Calculated properties

[HSE06 on r2SCAN geometries] aminated monoclinic HfO2(001) with 3.8 bridging NH2 per 100 Å² and 3.8 bridging OH per 100 Å², recoil ejection of Hf(NH2) from the surface, whole-group outward normal kick of Hf(NH2) (shared ligands counted), surface bonds 5 Hf-O + 1 N-Hf, Hf depth 2.15 Å below the highest atom, 1.06 nm² cell at 0 K (remark: not checked against measurements): rigid separation energy of neutral Hf(NH2) from the surface (no atoms relaxed) = 20.44 eV